Calculated properties

## bare anatase TiO2(101), surface Ti atom (bonded to 5 O, and to F of the adsorbate; 0.8 Å below the adsorbate-free surface's top heavy atom) beside intact adsorbed HF, coverage 0.86 per nm²
PBEsol ΔSCF on r²SCAN+rVV10 geometries results
remark: its lab check passed, but had no case like this; less sure for a transition metal in a compound
Ti 2p3/2 binding energy shift relative to the substrate peak: 0.04 eV

## w-aluminum nitride, Ge-Mg pair (GeAl–MgAl), in its lowest form at each charge
DD-r²SCAN results
remark: not checked against measurements
lowest eigenvalue of the elastic dipole tensor in charge state 0 (positive for lattice expansion): 6.1 eV
median of the three elastic dipole tensor eigenvalues for the defect with charge 0 (positive when the crystal tends to expand): 6.7 eV
largest principal value of the elastic dipole tensor in charge state 0 (positive for lattice expansion): 7.4 eV

## gaseous Se(vinyl)Cl, name: chloro(vinyl)selenium
G0W0@ωB97X-D3(BJ)//ωB97X-D3(BJ) results
ionization energy of occupied level 1, counted from the highest, degenerate levels grouped: 8.7 eV
ionization energy of occupied level 2, counted from the highest, degenerate levels grouped: 11.3 eV
ionization energy of occupied level 3, counted from the highest, degenerate levels grouped: 11.5 eV
ionization energy of occupied level 4, counted from the highest, degenerate levels grouped: 12.8 eV
ionization energy of occupied level 5, counted from the highest, degenerate levels grouped: 12.9 eV
ionization energy of occupied level 6, counted from the highest, degenerate levels grouped: 13.4 eV

## single Pd adatom at a close-packed step of fcc Co(100)
transition-state theory on r²SCAN+rVV10 with RPBE's prefactor results
remark: this method missed its lab check on barriers
hop frequency per pathway for crossing the descending step at 25 °C: 0.0074 s⁻¹
hop frequency per pathway for crossing the descending step at 100 °C: 6.1 s⁻¹
hop frequency per pathway for crossing the descending step at 250 °C: 13000 s⁻¹
hop frequency per pathway for crossing the descending step at 400 °C: 890000 s⁻¹

## a regular Si-O bond near the interface of monoclinic HfO2(001) on amorphous SiO2, 0.6 Å into the amorphous SiO2 from interface 1, total charge 0, reaction: Si-O + a free H atom → Si• + H-O
LC-ωPBE results
remark: one path at one site in one model; the bonds that change differ from those named; not checked against measurements
E_initial (ref. neutral site + isolated H atom): 0.03 eV
energy of the final state relative to the neutral site alone and an isolated H atom: 0.45 eV

## CH2CO(ads) → CH2C(ads) + O(ads) on the Rh(100) surface
RPBE//rev-vdW-DF2 results
remark: not checked against measurements
ΔE of reaction with adsorbates at infinite separation: 0.13 eV

## diamond cubic silicon [Fd-3m], Se-Se pair (SeSi–SeSi), in its lowest form at each charge
HSE06 results
lowest eigenvalue of the elastic dipole tensor in charge state +2, with the Fermi level at the VBM (positive for lattice expansion): 1.6 eV
middle eigenvalue of the elastic dipole tensor, charge state +2, EF at the valence band maximum (positive for lattice expansion): 1.6 eV
maximum principal elastic dipole, charge +2, EF − E_VBM = 0 (positive for expansion): 18.4 eV

## reaction Co(iPr-amd)2* → Co(CH3CH(CH2)NC(CH3)NCH(CH3)CH3)(iPr-amd)* + H* on Co/Si-terminated CoSi(100) precovered with 10.2 H per nm², 1.56 nm² cell, iPr-amd: N,N'-diisopropylacetamidinate
optB88-vdW//rev-vdW-DF2 results
remark: the same calculation in rev-vdW-DF2 missed its lab check on clean surfaces' barriers; the clean surface was searched harder than the layer
ΔETS relative to the clean surface (gas-phase reference for both): 2.35 eV